Calculated properties

According to transition-state theory on r2SCAN+rVV10, an inhibitor layer of 1-hexene (bound by BuCHCH2 → BuCHCH2*) on bare Mo(110) (1.54 nm² cell, 0.7 molecules per nm²) (remark: this method missed its lab check on layers' densities and losses; another form of the layer is likelier) has a base-10 logarithm of the rate constant for desorption of the intact molecule in s⁻¹ at 150 °C of -10.2, a base-10 logarithm of the rate constant for desorption of the intact molecule in s⁻¹ at 250 °C of -4.6, a base-10 logarithm of the rate constant for desorption of the intact molecule in s⁻¹ at 350 °C of -0.8 and a base-10 logarithm of the rate constant for desorption of the intact molecule in s⁻¹ at 450 °C of 1.9.

At the transition-state theory on HSE06-D3(BJ)//r2SCAN+rVV10 level, bis(ethylcyclopentadienyl)ruthenium adsorbed on a full inhibitor layer of butanethiol (bound by BuSH + OH* → C4H9S* + H2O; 5.5 per nm²), less one molecule per cell, on hydroxylated wurtzite ZnO(0001) (5.6 bridging OH/nm²) (1.44 nm² supercell) (remark: not checked against measurements; the polar slab has an unscreened field; with estimated vibrations) shows a base-10 logarithm of the rate constant for desorption of the intact molecule in s⁻¹ at 150 °C of 12.8.

According to transition-state theory on optB88-vdW//r2SCAN+rVV10, tricarbonyl(trimethylenemethane)ruthenium adsorbed on a full inhibitor layer of methanesulfonic acid (bound by MeSO3H → CH3SO3* + ½ H2; 5.6 per nm²) on clean TiN(100) (1.78 nm² supercell) (remark: not checked against measurements; its electronic state is in doubt; with estimated vibrations) has a base-10 logarithm of the rate constant for desorption of the intact molecule in s⁻¹ at 150 °C of 12.8.

At the transition-state theory on ωB97M-V//r2SCAN+rVV10 level, tricarbonyl(trimethylenemethane)ruthenium adsorbed on a full inhibitor layer of (dimethylamino)trimethylsilane (bound by SiMe3(NMe2) + H* → SiC3H9* + C2H7N; 2.5 per nm²) on (101) surface of α-cristobalite SiO$_2$ with 4.9 single Si-OH groups per nm² (1.63 nm² supercell) (remark: not checked against measurements; with estimated vibrations) shows a base-10 logarithm of the rate constant for desorption of the intact molecule in s⁻¹ at 150 °C of 12.7.